DFT results

r2SCAN+rVV10 run on Na2Sn2O3 (space group I213) (remark: the crystal is unstable) finished: anodic limit vs. Na = 1.06 V, reduction potential vs. Na = 2.53 V, width of the electrochemical stability window vs. Na = -1.47 V
r2SCAN+rVV10 run on elpasolite Cs2NaGdBr6 finished: anodic limit vs. Na = 3.65 V, reduction potential vs. Na = 0.59 V, theoretical Na capacity of the first oxidation plateau = 29 mAh/g, Q_red (first step, Na uptake) = 87 mAh/g, width of the electrochemical stability window vs. Na = 3.07 V